1. bare, unpassivated (0001) surface of the α polymorph of Al2O3, surface Al atom (bonded to 3 O, and to Cl of the adsorbate; 0.4 Å above the adsorbate-free surface's top heavy atom; one of 2 alike) beside the adsorbed product of the step HfCl3* → HfCl2* + Cl* (earlier: HfCl4 dissociates at its bond to Cl), adsorbed at an areal density of 0.73/nm²: r2SCAN ΔSCF on r2SCAN+rVV10 geometries (remark: its lab check passed, but had no case like this; the product may have lower forms) Al 2p3/2 BE shift from the substrate signal 0.43 eV, initial-state component of the Al 2p3/2 binding energy shift with respect to the substrate line 0.17 eV, final-state relaxation term in BE(Al 2p3/2) − BE(substrate Al 2p3/2) 0.26 eV